Computed values

Compound & Symmetry & System & Theory & Remark & Result \\
\hline
ZnP$_{2}$S$_{6}$ & C2/c & Dy-for-Zn substitution & r2SCAN with HSE06 band edges & - & emission linewidth at 300 K for hole capture by the 0 charge state 0.46 eV \\
Hf$_{5}$Te$_{4}$ & I4/m & single gallium impurity atom & DFT (r2SCAN) & it replaces Te & enthalpy of dissolution per solute atom at saturation 1.39 eV; volume change ΔV -2.5 Å³ per solute atom \\
(311)-oriented cubic Laves phase HfMo$_{2}$ surface & - & terminated by a half-occupied layer of Mo, with Hf beneath & DFT (r2SCAN) & - & E$_{vac}$ − E$_{F}$ 3.94 eV \\
La3Pt4Ga4 & Immm & (100) surface, ending in La3Pt4Ga4 over La3Pt4Ga4 & DFT (r2SCAN) & - & surface energy per unit area 1.36 J/m² \\
ZnSi$_{0.375}$Ge$_{0.625}$N$_{2}$ & Pna2$_{1}$ & random substitutional alloy & DFT (r2SCAN) & - & atomic volume 10.9 Å³ per atom \\
CaTi2O5 & Pbam & Ti vacancy, site 4e at 0 0 0.24, in the growth that favours it most & r2SCAN with HSE06 band edges & further charges may be stable & defect formation energy at the valence band maximum (q = +4) 1.85 eV; defect formation energy at the valence band maximum (q = +3) 2.13 eV; defect formation energy at the valence band maximum (q = +2) 3.12 eV; defect formation energy at the valence band maximum (q = +1) 4.77 eV; defect formation energy at the valence band maximum (q = 0) 6.05 eV; defect formation energy at the valence band maximum (q = -1) 7.84 eV \\
Na3Ca3AlP4 & P63mc & (21-30) surface, ending in Na (out of NaCa) over Ca, Na (out of NaAlP), P, P, Ca, Na, P, AlP (out of NaAlP), Ca (out of NaCa) and NaCa & DFT (r2SCAN) & - & energy of the lowest unoccupied surface state below the CBM 0.25 eV; direction-averaged surface stress (tensile positive) 0.0 N/m \\
ZrO2 & - & Al migration by the interstitial mechanism, monoclinic, charge +3 & RPA+ on r2SCAN's orbitals & this method missed its lab check & E$_{mig}$ (within the (1 0 0) plane) 2.39 eV \\
(11$\bar{2}$0)-oriented rhombohedral barium bismuthate surface & - & O-terminated, with O and O beneath, from the bulk band edges & DFT (r2SCAN) & - & valence band maximum below the vacuum level 4.78 eV \\
(101)-oriented lanthanum hypophosphite surface & P$\bar{1}$ & terminated by H (out of H$_{2}$O), with PO, H, H, H, HO (out of H$_{2}$O) and PO beneath & DFT (r2SCAN) & - & H surface-atom displacement along the outward normal, referenced to the slab center 0.03 Å \\
Zr$_{3}$Si & P4$_{2}$/n & neutral Zr vacancy, Wyckoff site 8g, x = 0.03, y = 0.57, z = 0.24, zirconium-rich environment & DFT (r2SCAN) & - & E$_{form}$ 2.92 eV \\
half-Heusler YbPtBi & - & - & r2SCAN+rVV10 & - & atomic volume 24.7 Å³ per atom \\
Suzuki phase Na$_{6}$CdCl$_{8}$ & - & Cl vacancy, on the 24e position, fractional coordinates 0.24, 0, 0 & r2SCAN with HSE06 band edges & further charges may be stable & (1+/1-) transition level above the valence band 4.06 eV; (1+/1-) transition level below the conduction band 1.53 eV \\
CuScS$_{2}$ & P3m1 & F-for-S substitution, Wyckoff 1a (0, 0, 0.62), at the chemical potential limit that most favors the defect & r2SCAN with HSE06 band edges & - & defect formation energy at the valence band maximum (q = +1) 0.42 eV; defect formation energy at the valence band maximum (q = 0) 2.27 eV \\
(101)-oriented As$_{2}$SeS$_{2}$ surface & P2$_{1}$/c & terminated by a half-occupied layer of As$_{2}$S$_{2}$, with AsSeS beneath, from the bulk band edges & hybrid DFT (HSE06) & - & E$_{vac}$ − E$_{CBM}$ 4.10 eV \\
(110)-oriented yttrium orthoaluminate surface & Cmcm & AlO-terminated, with Y$_{2}$AlO$_{3}$ beneath, from the bulk band edges & hybrid DFT (HSE06) & - & valence band maximum below the vacuum level 6.59 eV \\
BaSrCu$_{2}$Se$_{2}$F$_{2}$ & P4mm & H interstitial & r2SCAN with HSE06 band edges & - & emission linewidth at 300 K for hole capture by the -1 charge state 0.37 eV \\
L12 FePd$_{3}$ & Pm$\bar{3}$m & Pd vacancy hopping, path: the easiest & r2SCAN on a learned potential's paths & - & migration energy barrier 0.87 eV \\
Li$_{2}$MgBr$_{4}$ & Cmmm & native Br interstitial & r2SCAN with HSE06 band edges & - & ZPL (h⁺ capture at q = -1) 3.05 eV; E$_{rel}$ (h⁺ capture at q = -1) 1.62 eV; average vibrational quantum for hole capture by a center of charge -1 16 meV; lower bound on the Huang–Rhys factor S for hole capture in charge state -1 102.2; classical barrier height E$_{b}$ for nonradiative h⁺ capture at q = -1 0.32 eV; PL peak position for radiative hole capture by the -1 charge state 1.43 eV \\
Cu$_{2}$GaAlTe$_{4}$ & I$\bar{4}$ & Cu-on-Ga antisite defect, at the defect's most favorable μ limit & r2SCAN+rVV10 with HSE06 band edges & further charges may be stable & defect formation energy at mid-gap 0.03 eV \\
lanthanum aluminate & Cmcm & Cl-for-O substitution, 8f site at (0, 0.31, 0.09), most favorable growth conditions for the defect & r2SCAN with HSE06 band edges & further charges may be stable & defect formation energy at the valence band maximum (q = +1) -1.89 eV \\
BeSiAsP & I2$_{1}$2$_{1}$2$_{1}$ & Al-for-Be substitution, at the defect's most favorable μ limit & r2SCAN with HSE06 band edges & - & defect formation energy at mid-gap 0.36 eV \\
(101)-oriented CuAu-type NiPt surface & - & NiPt-terminated, with NiPt beneath & DFT (r2SCAN) & - & Ni surface-atom displacement along the outward normal, referenced to the slab center -0.01 Å; Pt surface-atom displacement along the outward normal, referenced to the slab center -0.01 Å \\
LaCu3Fe4O12 & Im-3 & (100) surface, ending in half a plane of Fe over 2 O & r2SCAN+U & - & surface energy per unit area 1.94 J/m² \\
barium hexahydroxocuprate(II) & P2$_{1}$/c & (010) surface plane, H-terminated, with a half-occupied layer of O$_{4}$H$_{2}$ and BaH beneath & DFT (r2SCAN) & - & site-projected magnetic moment of the outermost Cu atoms 0.64 μ_B \\
HfZr$_{3}$O$_{8}$ & P1 & O vacancy, Wyckoff site 1a, x = 0.34, y = 0.36, z = 0.4 & r2SCAN with HSE06 band edges & further charges may be stable & (1-/2-) double acceptor level above the valence band 4.95 eV; (1-/2-) double acceptor level below the conduction band 0.59 eV \\
ZnGe$_{0.107}$Si$_{0.893}$As$_{2}$ & I$\bar{4}$2d & random substitutional alloy & DFT (r2SCAN) & - & average first-neighbour Ge–As interatomic distance 2.43 Å; average first-neighbour Si–As interatomic distance 2.37 Å \\
MgZnTe$_{2}$ & P$\bar{4}$m2 & Al-for-Mg substitution, at the defect's most favorable μ limit & r2SCAN+rVV10 with HSE06 band edges & further charges may be stable & defect formation energy at the valence band maximum (q = +1) -1.25 eV; defect formation energy at the valence band maximum (q = -1) 3.68 eV \\
Ba$_{3}$Ir(CN)$_{3}$ & P6$_{3}$/m & C vacancy & r2SCAN with HSE06 band edges & - & (1+/0) donor level above the valence band 0.11 eV; (1+/0) donor level below the conduction band 1.02 eV; (0/1-) acceptor level above the valence band 0.64 eV; (0/1-) acceptor level below the conduction band 0.49 eV; (1-/2-) double acceptor level above the valence band 1.05 eV; (1-/2-) double acceptor level below the conduction band 0.08 eV \\
TlCd(NO2)3 & R3 & interstitial H, in equilibrium with the phases into which the crystal would decompose & r2SCAN with HSE06 band edges & - & defect formation energy at mid-gap 2.04 eV \\
β-gallium oxide & - & Al-for-Ga substitution adjacent to a Mg-for-Ga substitution & PBE0 & - & (1+/0) donor level above the valence band 0.89 eV; (0/1-) acceptor level above the valence band 1.21 eV \\
Ta$_{0.75}$V$_{0.25}$ & Im$\bar{3}$m & random substitutional alloy & DFT (r2SCAN) & - & formation enthalpy 0.04 eV per atom \\